A neutral indium-on-scandium antisite in Sc2Ru3In (Cmmm, #65) (24 atoms/cell) was studied in v2-sregTM, where its DOS within ~0.4 eV of EF equals 0.959 states/eV per atom.